In replacing Si near the interface of an amorphous SiO2 layer on amorphous InGaZnO4, 2.1 Å into the amorphous SiO2 from interface 1, at a site bonded to 4 O, Fermi level at the VBM of amorphous InGaZnO4, against tetragonal In and Si | hybrid DFT (HSE06) (remark: one site in one model; includes a wider rearrangement of the stack; a hybrid's energy for a metal is a doubtful reference; not checked against measurements) | E_form(q = -1) 8.75 eV
CHCHCCHCHCHCO adsorbate on Rh(100) | r²SCAN+rVV10//rev-vdW-DF2 (remark: the same calculation in rev-vdW-DF2 missed its lab check) | formation energy E_f with respect to gaseous CH4, H2O and H2 6.17 eV